1. BaCaMgBi2 (Cmc21), at 600 K: r²SCAN+rVV10 lattice thermal conductivity along the a axis within a single 100 nm grain 0.98 W m⁻¹ K⁻¹, b-axis κph within one 100 nm crystallite 0.73 W m⁻¹ K⁻¹, c-axis lattice thermal conductivity of a single 100 nm grain 0.58 W m⁻¹ K⁻¹
2. PdHfAs (P-62m): PBEsol with spin–orbit coupling electron–phonon coupling constant λ 0.56, relative contribution of the three lowest phonon branches to λ 27 %, superconducting critical temperature Tc 1.5 K, anisotropic superconducting transition temperature 1.5 K, McMillan Tc 1.7 K, superconducting transition temperature from the Allen–Dynes formula 1.7 K
3. InAgCaF6 (P42nm): DFT-r2SCAN centroid of the Ag-projected phonon DOS 85 cm⁻¹, centroid of the Ca-projected phonon DOS 230 cm⁻¹, centroid of the In-projected phonon DOS 180 cm⁻¹, centroid of the F-projected phonon DOS 259 cm⁻¹
4. PdRb2Se2 (Immm): r²SCAN+rVV10 centroid of the Rb-projected phonon DOS 77 cm⁻¹, centroid of the Pd-projected phonon DOS 144 cm⁻¹, centroid of the Se-projected phonon DOS 137 cm⁻¹